Relaxed structures from a DFT study of an O dangling bond (backed by three Hf) near the interface of amorphous HfO2 on monolayer WS2

They can include metastable forms and reference structures, such as a clean host or a free molecule. Learned potentials proposed many of the starting structures, and made any amorphous part.

A reaction's end (H10Hf46O96S32W16), relaxed in r2SCAN+rVV10:
200
Lattice="12.6808 0 0 0 10.9819 0 0 0 19.6542" pbc="T T T"
S 1.419 1.512 1.509
S 4.566 1.519 1.521
S 7.73 1.516 1.489
S 10.93 1.521 1.502
S 9.34 4.235 1.493
S 12.522 4.238 1.49
S 2.997 4.255 1.534
S 6.151 4.251 1.506
S 1.43 7.001 1.484
S 4.562 7.023 1.531
S 7.731 6.998 1.478
S 10.927 6.984 1.453
S 3.011 9.765 1.504
S 6.154 9.767 1.522
S 9.339 9.775 1.476
S 12.531 9.762 1.459
W 9.329 0.61 3.045
W 9.329 6.081 3.026
W 12.52 6.081 3.031
W 1.418 8.832 3.043
W 7.749 8.833 3.041
W 10.942 8.83 3.003
W 2.99 0.601 3.087
W 6.16 0.606 3.08
W 12.508 0.59 3.058
W 1.411 3.336 3.086
W 4.581 3.343 3.09
W 7.748 3.345 3.057
W 10.926 3.348 3.067
W 2.996 6.09 3.083
W 6.159 6.089 3.062
W 4.581 8.843 3.086
S 1.383 1.498 4.635
S 7.752 1.522 4.629
S 10.901 1.507 4.626
S 6.177 4.267 4.635
S 9.334 4.271 4.62
S 12.503 4.275 4.628
S 1.405 7.006 4.62
S 4.588 7.006 4.645
S 7.754 7.005 4.599
S 10.921 6.999 4.553
S 2.983 9.743 4.64
S 6.184 9.748 4.642
S 9.357 9.73 4.558
S 12.509 9.726 4.59
S 4.577 1.513 4.657
S 2.999 4.261 4.658
H 11.576 7.522 6.642
H 9.157 10.15 6.72
H 9.226 7.523 6.777
O 2.497 2.041 7.238
O 12.257 7.574 7.328
O 11.73 10.757 7.309
O 11.964 2.637 7.424
H 9.621 7.771 7.362
O 9.048 10.831 7.395
H 6.309 5.4 7.453
O 1.619 4.766 7.621
O 6.703 6.28 7.589
Hf 10.502 1.374 7.679
O 3.636 6.588 7.693
O 5.353 3.841 7.835
O 4.287 9.787 7.833
H 10.367 5.862 7.898
O 1.871 9.784 7.977
O 8.926 2.774 8.194
O 10.935 5.141 8.209
Hf 3.101 0.526 8.34
O 5.186 1.074 8.286
Hf 1.008 2.845 8.331
Hf 3.623 4.681 8.32
Hf 12.574 9.409 8.361
O 7.534 8.934 8.528
Hf 0.206 5.88 8.569
Hf 3.241 8.219 8.646
Hf 6.667 2.565 8.689
Hf 5.961 10.183 8.876
O 1.312 7.484 9.12
O 7.482 0.618 9.327
O 1.01 1.109 9.294
Hf 7.17 7.003 9.316
O 9.078 6.334 9.424
O 10.663 8.771 9.387
Hf 9.079 10.015 9.443
O 10.453 0.651 9.527
O 2.9 3.186 9.619
Hf 9.456 4.233 9.627
O 5.266 8.061 9.593
O 7.398 4.408 9.652
O 0.44 4.264 9.805
O 3.741 5.477 10.216
O 3.131 0.182 10.349
O 0.365 9.725 10.344
O 11.067 3.129 10.55
O 12.167 6.526 10.454
O 5.952 2.499 10.554
O 3.029 8.292 10.772
O 5.737 10.536 10.814
O 8.422 8.473 10.872
Hf 10.181 7.273 10.952
O 8.537 2.654 11.079
Hf 1.127 0.512 11.19
O 6.458 6.209 11.17
Hf 0.815 7.976 11.178
Hf 4.577 6.971 11.316
Hf 10.282 1.524 11.379
O 10.224 5.276 11.396
O 8.849 10.875 11.368
Hf 7.068 1.014 11.464
Hf 2.964 3.933 11.508
Hf 6.798 4.122 11.637
Hf 12.149 4.626 11.623
Hf 3.988 10.165 11.889
O 1.487 5.304 11.964
O 1.76 2.268 12.112
O 11.581 8.235 12.145
O 12.018 0.736 12.252
O 4.87 4.151 12.371
O 5.184 8.579 12.53
O 1.999 10.183 12.481
Hf 8.232 9.237 12.792
O 9.243 7.334 13.02
O 1.472 7.822 13.025
O 4.481 0.596 13.104
O 6.835 2.373 13.092
O 8.173 4.63 13.087
O 3.721 6.495 13.139
O 7.084 10.808 13.212
O 9.765 1.635 13.354
O 12.252 3.528 13.368
O 12.158 6.101 13.646
O 9.916 9.774 13.572
O 2.763 3.965 13.73
Hf 1.76 6.016 13.986
Hf 11.023 7.882 14.089
Hf 11.147 0.305 14.186
Hf 1.283 2.548 14.158
O 5.988 5.898 14.231
Hf 8.503 2.967 14.336
Hf 8.02 6.241 14.432
Hf 4.987 7.689 14.36
O 7.151 8.265 14.423
Hf 1.576 9.395 14.389
Hf 5.872 0.841 14.487
Hf 4.618 4.406 14.508
O 12.221 9.523 14.586
O 1.669 0.492 14.68
O 3.532 9.063 14.853
O 4.768 2.448 15.194
Hf 11.533 4.733 15.174
O 9.96 6.116 15.161
O 0.906 4.515 15.33
O 12.405 1.721 15.378
O 1.364 7.48 15.378
O 10.156 3.226 15.5
O 3.415 5.793 15.493
O 7.493 1.739 15.593
O 7.771 4.481 15.558
O 5.682 10.261 15.719
O 10.149 0.491 15.857
O 9.879 8.666 15.918
O 2.231 2.545 16.13
O 11.96 6.537 16.377
O 5.214 7.754 16.383
O 7.82 6.886 16.513
O 5.254 4.462 16.648
Hf 7.057 8.848 16.618
Hf 1.247 0.675 16.734
O 1.617 9.624 16.653
Hf 3.871 9.465 16.87
Hf 11.188 2.055 17.073
Hf 4.198 2.405 17.148
Hf 10.148 7.065 17.132
O 11.796 4.066 17.178
Hf 0.803 7.69 17.246
O 8.046 10.476 17.224
O 3.306 0.484 17.335
Hf 1.193 3.943 17.306
O 12.043 0.079 17.439
Hf 7.169 5.031 17.373
Hf 10.227 10.136 17.403
Hf 3.772 5.946 17.47
Hf 7.712 1.511 17.562
O 3.037 7.872 17.825
O 1.591 5.884 17.857
O 5.766 1.531 17.979
O 0.507 2.177 18.033
O 11.588 8.41 17.957
O 3.208 3.955 18.078
O 9.719 1.238 18.236
O 7.799 3.398 18.189
O 5.626 9.349 18.182
O 9.145 5.618 18.256
O 8.942 8.455 18.299
O 5.636 6.077 18.542
H 5.829 10.195 18.607
H 9.523 4.829 18.661
H 5.787 6.915 18.999
H 8.809 8.238 19.227

A reaction's end (H10Hf46O96S32W16), relaxed in r2SCAN+rVV10:
200
Lattice="12.6808 0 0 0 10.9819 0 0 0 19.6542" pbc="T T T"
S 1.412 1.402 1.51
S 4.557 1.409 1.52
S 7.722 1.404 1.483
S 10.925 1.408 1.503
S 2.986 4.144 1.537
S 6.138 4.143 1.499
S 9.335 4.129 1.489
S 12.516 4.13 1.492
S 1.421 6.89 1.489
S 4.549 6.911 1.533
S 7.724 6.89 1.473
S 10.922 6.876 1.45
S 12.525 9.648 1.46
S 3.003 9.654 1.505
S 6.144 9.652 1.52
S 9.332 9.662 1.481
W 9.318 0.498 3.043
W 7.738 3.235 3.047
W 9.324 5.977 3.023
W 12.509 5.973 3.035
W 1.411 8.721 3.047
W 7.738 8.721 3.04
W 10.935 8.716 3.005
W 2.981 0.49 3.088
W 6.151 0.494 3.076
W 12.503 0.475 3.058
W 1.401 3.225 3.089
W 4.573 3.233 3.09
W 10.921 3.238 3.065
W 2.986 5.979 3.087
W 6.152 5.98 3.058
W 4.572 8.733 3.088
S 1.376 1.385 4.638
S 7.742 1.413 4.623
S 10.893 1.393 4.619
S 6.171 4.158 4.629
S 9.324 4.162 4.611
S 12.494 4.167 4.63
S 1.393 6.896 4.626
S 4.583 6.894 4.644
S 7.747 6.894 4.597
S 10.912 6.888 4.561
S 2.976 9.632 4.643
S 6.175 9.638 4.641
S 9.346 9.616 4.558
S 12.501 9.612 4.59
S 4.57 1.402 4.655
S 2.991 4.15 4.662
H 8.998 10.079 6.703
H 9.302 7.586 6.787
H 11.278 7.442 6.948
O 2.45 2.022 7.241
H 8.988 3.397 7.181
O 11.849 10.635 7.277
O 12.013 2.564 7.355
H 6.25 5.417 7.444
H 9.471 7.222 7.418
O 12.145 7.5 7.369
O 9.1 10.767 7.369
Hf 10.681 1.176 7.568
O 1.551 4.747 7.626
O 6.668 6.287 7.572
O 3.601 6.606 7.636
O 5.287 3.861 7.794
O 4.267 9.773 7.841
O 8.907 2.795 7.941
O 1.867 9.756 7.986
Hf 3.057 0.504 8.339
O 5.125 1.078 8.28
Hf 3.554 4.713 8.279
Hf 1 2.837 8.357
O 10.964 4.982 8.375
Hf 12.616 9.27 8.427
O 7.513 8.957 8.511
Hf 0.066 5.806 8.589
Hf 6.546 2.577 8.676
Hf 3.218 8.196 8.66
Hf 5.934 10.194 8.872
O 1.264 7.487 9.096
O 7.458 0.662 9.269
O 0.997 1.093 9.314
Hf 7.145 7.023 9.29
O 10.66 8.815 9.43
Hf 9.056 10.033 9.429
O 10.43 0.695 9.464
O 9.055 6.401 9.472
O 2.943 3.177 9.591
O 7.425 4.383 9.581
Hf 9.56 4.373 9.644
O 5.247 8.06 9.601
O 0.561 4.241 9.926
O 3.655 5.54 10.164
O 3.125 0.162 10.343
O 0.401 9.681 10.383
O 5.904 2.521 10.542
O 12.143 6.526 10.47
O 11.085 3.168 10.599
O 3.018 8.271 10.798
O 5.748 10.553 10.806
O 8.399 8.518 10.876
O 8.521 2.638 11.032
Hf 10.17 7.328 10.973
O 6.454 6.207 11.122
Hf 1.125 0.504 11.211
Hf 0.839 7.913 11.205
Hf 10.272 1.547 11.347
Hf 4.568 6.939 11.334
O 8.837 10.908 11.337
Hf 7.064 1.051 11.448
O 10.216 5.312 11.414
Hf 2.889 3.979 11.45
Hf 6.797 4.146 11.577
Hf 12.159 4.653 11.659
Hf 3.994 10.16 11.879
O 1.476 5.426 11.984
O 1.747 2.288 12.108
O 12.004 0.741 12.23
O 11.597 8.245 12.159
O 4.833 4.254 12.289
O 5.204 8.58 12.509
O 2.03 10.224 12.515
Hf 8.222 9.279 12.788
O 9.242 7.374 13.015
O 4.494 0.602 13.081
O 6.813 2.424 13.06
O 8.155 4.665 13.053
O 1.472 7.869 13.065
O 3.72 6.541 13.179
O 7.099 10.863 13.206
O 9.769 1.679 13.326
O 12.268 3.561 13.392
O 9.917 9.813 13.552
O 2.748 4.01 13.698
O 12.157 6.134 13.672
Hf 1.756 6.057 14.016
Hf 11.024 7.922 14.092
Hf 11.143 0.344 14.171
Hf 1.295 2.58 14.164
O 5.988 5.942 14.218
Hf 8.5 3.005 14.305
Hf 8.022 6.27 14.415
Hf 5.002 7.743 14.362
O 7.159 8.304 14.421
Hf 1.576 9.436 14.411
Hf 5.861 0.875 14.474
Hf 4.605 4.456 14.464
O 12.217 9.568 14.59
O 1.681 0.529 14.694
O 3.53 9.088 14.865
O 4.756 2.494 15.154
Hf 11.531 4.764 15.193
O 9.962 6.153 15.157
O 0.908 4.548 15.347
O 12.409 1.749 15.377
O 1.349 7.517 15.409
O 10.151 3.256 15.488
O 7.779 4.514 15.533
O 3.401 5.799 15.506
O 7.491 1.777 15.56
O 5.683 10.282 15.694
O 10.147 0.526 15.844
O 9.878 8.7 15.908
O 2.237 2.584 16.134
O 11.953 6.553 16.416
O 5.219 7.782 16.391
O 7.821 6.912 16.498
O 5.26 4.488 16.627
Hf 7.061 8.877 16.617
Hf 1.252 0.711 16.744
O 1.615 9.66 16.674
Hf 3.871 9.498 16.876
Hf 11.189 2.082 17.067
Hf 4.206 2.454 17.121
Hf 10.134 7.097 17.13
O 11.794 4.085 17.185
O 8.047 10.515 17.199
O 3.316 0.521 17.325
Hf 1.197 3.976 17.317
Hf 0.796 7.72 17.271
O 12.039 0.113 17.439
Hf 7.17 5.056 17.351
Hf 10.224 10.169 17.39
Hf 7.717 1.547 17.529
Hf 3.777 5.978 17.471
O 3.041 7.902 17.832
O 5.772 1.564 17.944
O 1.593 5.915 17.875
O 0.515 2.207 18.039
O 11.564 8.449 17.963
O 3.22 3.99 18.078
O 9.716 1.268 18.227
O 7.804 3.428 18.172
O 5.627 9.415 18.172
O 9.139 5.648 18.255
O 8.904 8.487 18.277
O 5.648 6.088 18.536
H 5.824 10.281 18.561
H 9.515 4.856 18.658
H 5.809 6.91 19.015
H 8.769 8.292 19.209

A reaction's end (H10Hf46O96S32W16), relaxed in r2SCAN+rVV10:
200
Lattice="12.6808 0 0 0 10.9819 0 0 0 19.6542" pbc="T T T"
S 1.399 1.381 1.514
S 4.544 1.387 1.524
S 7.71 1.384 1.486
S 10.913 1.387 1.507
S 2.973 4.123 1.54
S 6.125 4.123 1.501
S 9.323 4.11 1.49
S 12.504 4.111 1.495
S 1.409 6.871 1.493
S 4.536 6.891 1.536
S 7.713 6.872 1.477
S 10.91 6.858 1.455
S 2.99 9.633 1.51
S 6.132 9.631 1.525
S 9.32 9.642 1.488
S 12.512 9.628 1.467
W 9.306 0.479 3.048
W 7.725 3.216 3.049
W 9.312 5.958 3.027
W 12.497 5.953 3.039
W 7.726 8.7 3.046
W 10.923 8.696 3.012
W 2.969 0.469 3.093
W 6.139 0.474 3.08
W 12.491 0.456 3.063
W 1.389 3.205 3.093
W 4.56 3.213 3.092
W 10.909 3.219 3.067
W 2.973 5.959 3.09
W 6.14 5.96 3.06
W 1.398 8.701 3.053
W 4.56 8.712 3.092
S 1.364 1.366 4.643
S 7.729 1.395 4.626
S 10.881 1.377 4.623
S 6.159 4.137 4.631
S 9.311 4.142 4.613
S 12.482 4.147 4.632
S 1.381 6.875 4.631
S 4.571 6.872 4.647
S 7.734 6.872 4.601
S 10.9 6.867 4.566
S 2.964 9.611 4.647
S 6.162 9.618 4.646
S 9.334 9.597 4.565
S 12.489 9.593 4.596
S 4.558 1.382 4.659
S 2.979 4.13 4.664
H 9.009 10.09 6.705
H 9.31 7.595 6.784
H 11.278 7.46 6.957
O 2.454 2.038 7.241
H 8.991 3.413 7.182
O 11.857 10.652 7.279
O 12.018 2.579 7.356
H 6.256 5.435 7.446
H 9.475 7.238 7.422
O 12.149 7.517 7.372
O 9.107 10.78 7.37
Hf 10.686 1.192 7.569
O 1.557 4.764 7.627
O 6.673 6.305 7.575
O 3.607 6.624 7.638
O 5.294 3.879 7.797
O 4.275 9.791 7.842
O 8.911 2.812 7.942
O 1.875 9.774 7.988
Hf 3.065 0.523 8.341
O 5.133 1.097 8.281
Hf 3.56 4.731 8.281
Hf 1.006 2.854 8.357
O 10.972 4.999 8.377
Hf 12.624 9.288 8.429
O 7.52 8.974 8.514
Hf 0.073 5.824 8.59
Hf 6.553 2.595 8.678
Hf 3.225 8.215 8.662
Hf 5.941 10.212 8.873
O 1.272 7.505 9.097
O 7.466 0.68 9.27
O 1.004 1.112 9.316
Hf 7.152 7.04 9.293
O 10.667 8.832 9.432
Hf 9.063 10.05 9.431
O 10.437 0.713 9.464
O 9.063 6.419 9.473
O 2.951 3.194 9.592
O 7.432 4.403 9.582
Hf 9.567 4.391 9.646
O 5.254 8.078 9.603
O 0.57 4.258 9.928
O 3.662 5.559 10.165
O 3.133 0.18 10.344
O 0.409 9.699 10.385
O 5.911 2.54 10.544
O 12.15 6.543 10.471
O 11.093 3.186 10.601
O 3.025 8.289 10.8
O 5.756 10.572 10.807
O 8.406 8.536 10.879
O 8.528 2.656 11.033
Hf 10.177 7.346 10.974
O 6.461 6.225 11.125
Hf 1.133 0.522 11.213
Hf 0.847 7.931 11.207
Hf 10.279 1.565 11.347
Hf 4.575 6.957 11.336
O 8.844 10.927 11.338
Hf 7.072 1.069 11.45
O 10.223 5.33 11.415
Hf 2.895 3.997 11.451
Hf 6.804 4.164 11.579
Hf 12.166 4.671 11.66
Hf 4.002 10.179 11.881
O 1.484 5.446 11.985
O 1.754 2.307 12.11
O 12.012 0.759 12.231
O 11.604 8.263 12.16
O 4.839 4.274 12.29
O 5.212 8.599 12.51
O 2.039 10.243 12.517
Hf 8.23 9.297 12.79
O 9.25 7.393 13.017
O 4.502 0.621 13.082
O 6.821 2.443 13.061
O 8.163 4.683 13.055
O 1.48 7.888 13.067
O 3.728 6.56 13.182
O 7.107 10.882 13.207
O 9.777 1.698 13.327
O 12.276 3.58 13.393
O 9.925 9.832 13.553
O 2.755 4.029 13.699
O 12.165 6.153 13.674
Hf 1.763 6.076 14.018
Hf 11.032 7.941 14.093
Hf 11.151 0.364 14.172
Hf 1.303 2.599 14.165
O 5.996 5.961 14.219
Hf 8.508 3.023 14.306
Hf 8.03 6.289 14.417
Hf 5.01 7.763 14.364
O 7.167 8.322 14.423
Hf 1.583 9.455 14.412
Hf 5.869 0.893 14.475
Hf 4.612 4.475 14.465
O 12.225 9.587 14.591
O 1.69 0.549 14.696
O 3.538 9.106 14.867
O 4.764 2.513 15.155
Hf 11.539 4.783 15.194
O 9.97 6.172 15.159
O 0.916 4.567 15.348
O 12.418 1.768 15.378
O 1.357 7.537 15.411
O 10.158 3.275 15.489
O 7.787 4.532 15.535
O 3.408 5.817 15.508
O 7.499 1.796 15.561
O 5.69 10.3 15.695
O 10.155 0.546 15.845
O 9.886 8.718 15.909
O 2.245 2.604 16.135
O 11.961 6.571 16.419
O 5.226 7.801 16.394
O 7.829 6.931 16.499
O 5.268 4.507 16.628
Hf 7.069 8.896 16.619
Hf 1.261 0.73 16.745
O 1.623 9.679 16.676
Hf 3.879 9.518 16.878
Hf 11.197 2.101 17.068
Hf 4.214 2.474 17.122
Hf 10.142 7.115 17.132
O 11.803 4.104 17.187
O 8.055 10.534 17.199
O 3.324 0.541 17.326
Hf 1.206 3.996 17.318
Hf 0.804 7.739 17.273
O 12.047 0.132 17.44
Hf 7.179 5.075 17.353
Hf 10.232 10.188 17.39
Hf 7.725 1.565 17.53
Hf 3.786 5.998 17.473
O 3.049 7.921 17.835
O 5.78 1.582 17.945
O 1.601 5.935 17.876
O 0.524 2.226 18.041
O 11.571 8.468 17.964
O 3.228 4.01 18.08
O 9.723 1.287 18.228
O 7.81 3.446 18.174
O 5.635 9.438 18.173
O 9.149 5.664 18.255
O 8.909 8.505 18.276
O 5.657 6.106 18.538
H 5.831 10.305 18.56
H 9.526 4.872 18.657
H 5.818 6.925 19.022
H 8.775 8.316 19.21

A reaction's end (H10Hf46O96S32W16), relaxed in r2SCAN+rVV10:
200
Lattice="12.6808 0 0 0 10.9819 0 0 0 19.6542" pbc="T T T"
S 10.934 6.934 1.448
S 1.423 1.462 1.508
S 4.57 1.468 1.515
S 7.738 1.464 1.481
S 10.938 1.469 1.5
S 2.998 4.204 1.529
S 6.155 4.199 1.493
S 9.349 4.186 1.485
S 12.527 4.188 1.489
S 7.74 6.949 1.469
S 1.431 6.952 1.482
S 4.563 6.973 1.522
S 3.013 9.716 1.499
S 6.161 9.718 1.515
S 9.347 9.722 1.474
S 12.536 9.711 1.459
W 9.334 0.558 3.041
W 7.755 3.295 3.046
W 6.165 6.038 3.046
W 9.338 6.032 3.02
W 12.522 6.032 3.031
W 1.422 8.782 3.042
W 7.753 8.782 3.035
W 10.948 8.776 3.003
W 12.513 0.538 3.059
W 2.994 0.55 3.084
W 6.165 0.556 3.073
W 1.415 3.285 3.086
W 4.586 3.293 3.081
W 10.931 3.297 3.064
W 2.998 6.039 3.076
W 4.586 8.796 3.077
S 1.39 1.446 4.636
S 4.583 1.464 4.65
S 7.757 1.474 4.621
S 10.904 1.455 4.622
S 6.184 4.218 4.619
S 9.338 4.222 4.613
S 12.506 4.225 4.627
S 10.925 6.946 4.556
S 1.408 6.956 4.619
S 4.596 6.956 4.627
S 7.758 6.951 4.59
S 2.99 9.692 4.635
S 6.189 9.699 4.634
S 9.361 9.677 4.556
S 12.514 9.674 4.591
S 3.006 4.212 4.653
H 9.157 10.103 6.723
H 9.312 7.626 6.762
H 11.371 7.469 6.876
O 2.518 2.093 7.251
H 5.691 6.676 7.307
O 12.214 7.551 7.341
O 11.732 10.694 7.305
O 12.004 2.549 7.364
H 9.505 7.281 7.396
O 9.052 10.793 7.389
O 1.607 4.77 7.636
Hf 10.526 1.316 7.655
H 5.961 4.752 7.662
O 6.486 6.25 7.668
O 3.686 6.605 7.682
O 5.424 3.898 7.79
O 4.289 9.803 7.851
O 1.885 9.814 7.981
O 8.953 2.717 8.171
O 5.236 1.104 8.264
Hf 0.986 2.841 8.333
Hf 3.544 4.69 8.315
O 11.027 5.035 8.312
Hf 3.124 0.566 8.351
Hf 12.6 9.364 8.37
O 7.528 8.933 8.519
Hf 0.108 5.848 8.581
Hf 6.814 2.501 8.73
Hf 3.217 8.238 8.662
Hf 5.968 10.193 8.877
O 1.296 7.516 9.097
O 7.514 0.604 9.329
O 1.055 1.119 9.3
O 9.072 6.373 9.4
Hf 7.196 7.029 9.373
O 10.681 8.758 9.42
Hf 9.097 9.987 9.441
O 10.463 0.625 9.518
Hf 9.604 4.307 9.488
O 3.006 3.159 9.603
O 7.453 4.38 9.596
O 5.269 8.063 9.597
O 0.562 4.227 9.877
O 3.664 5.516 10.181
O 3.16 0.175 10.348
O 0.382 9.724 10.351
O 5.988 2.48 10.545
O 11.094 3.118 10.538
O 12.194 6.507 10.478
O 3.036 8.291 10.778
O 5.763 10.527 10.815
O 8.395 8.439 10.863
Hf 10.198 7.261 10.951
O 8.514 2.579 11.09
Hf 1.139 0.504 11.196
O 6.463 6.189 11.152
Hf 0.83 7.968 11.178
O 10.237 5.263 11.348
Hf 4.576 6.949 11.313
Hf 10.278 1.524 11.355
O 8.855 10.837 11.366
Hf 7.084 1.003 11.505
Hf 2.952 3.934 11.489
Hf 6.847 4.106 11.591
Hf 12.173 4.608 11.623
Hf 4.011 10.155 11.887
O 1.496 5.317 11.996
O 1.775 2.266 12.108
O 11.594 8.229 12.141
O 12.028 0.734 12.242
O 4.881 4.176 12.31
O 5.203 8.559 12.516
O 2.026 10.19 12.486
Hf 8.246 9.225 12.791
O 9.261 7.324 13.009
O 1.485 7.827 13.029
O 4.524 0.584 13.094
O 6.827 2.378 13.107
O 8.198 4.618 13.07
O 3.731 6.497 13.135
O 7.119 10.802 13.244
O 9.777 1.625 13.343
O 12.268 3.521 13.372
O 12.167 6.098 13.649
O 9.931 9.763 13.569
O 2.791 3.953 13.719
Hf 1.778 6.015 13.99
Hf 11.042 7.878 14.087
Hf 11.16 0.301 14.171
Hf 1.304 2.544 14.158
O 6.008 5.891 14.209
Hf 8.52 2.958 14.326
Hf 8.039 6.228 14.421
Hf 5.005 7.679 14.356
O 7.168 8.255 14.419
Hf 1.595 9.395 14.391
Hf 5.888 0.834 14.504
Hf 4.643 4.393 14.477
O 12.239 9.521 14.581
O 1.695 0.491 14.681
O 3.553 9.058 14.849
O 4.777 2.441 15.186
Hf 11.55 4.727 15.171
O 9.976 6.109 15.157
O 0.928 4.51 15.325
O 12.425 1.712 15.374
O 1.38 7.48 15.381
O 10.172 3.218 15.493
O 7.787 4.473 15.545
O 3.445 5.784 15.477
O 7.513 1.734 15.593
O 5.696 10.248 15.727
O 10.169 0.484 15.849
O 9.894 8.658 15.913
O 2.248 2.542 16.13
O 11.976 6.53 16.378
O 5.231 7.74 16.379
O 7.837 6.873 16.503
O 5.275 4.452 16.634
Hf 7.078 8.834 16.617
Hf 1.266 0.671 16.734
O 1.636 9.621 16.652
Hf 3.89 9.461 16.867
Hf 11.206 2.047 17.066
Hf 4.215 2.407 17.142
Hf 10.162 7.056 17.127
O 11.814 4.059 17.172
Hf 0.819 7.686 17.247
O 8.063 10.469 17.217
O 3.326 0.48 17.331
Hf 1.211 3.939 17.304
O 12.06 0.074 17.438
Hf 7.186 5.021 17.362
Hf 10.245 10.129 17.394
Hf 3.795 5.944 17.456
Hf 7.729 1.503 17.562
O 1.611 5.881 17.849
O 3.057 7.866 17.82
O 5.782 1.529 17.971
O 0.526 2.173 18.032
O 11.598 8.405 17.955
O 3.229 3.957 18.073
O 9.737 1.23 18.231
O 7.819 3.391 18.184
O 5.646 9.331 18.182
O 9.162 5.609 18.251
O 8.946 8.444 18.287
O 5.656 6.065 18.535
H 5.852 10.175 18.61
H 9.537 4.818 18.654
H 5.809 6.904 18.987
H 8.81 8.232 19.216
